## SiSnO4 (P21/c)
r2SCAN meta-GGA results
remark: without LO-TO splitting
highest zone-center phonon: 851 cm-1

## Co2 Ge2 Ni1 (No. 156)
r2SCAN meta-GGA results
resistivity at 300 K: 18.6 μΩ cm